Simulation summary

Compound; Symmetry; System; Theory; Share of the lattice thermal conductivity that is tunnelling between modes at 300 K by the Boltzmann equation in r2SCAN, with one element's mass changed [%]; Share of the heat-carrying phonons' scattering that is by four-phonon collisions at 300 K by the Boltzmann equation in r2SCAN, with one element's mass changed [%]; Free path beyond which half of the heat is carried at 300 K by the Boltzmann equation in r2SCAN, with one element's mass changed [nm]; Lattice thermal conductivity along a at 300 K by the Boltzmann equation in r2SCAN, with one element's mass changed [W/(m K)]; Lattice thermal conductivity along b at 300 K by the Boltzmann equation in r2SCAN, with one element's mass changed [W/(m K)]; Lattice thermal conductivity along c at 300 K by the Boltzmann equation in r2SCAN, with one element's mass changed [W/(m K)]
LiAlSi; F-43m; temperature: 300, mass of: Al, mass: 69.7; Boltzmann equation in r2SCAN, with Al's mass set to 69.7; 0.56; 4.4; 250.9; 17.73; 17.73; 17.73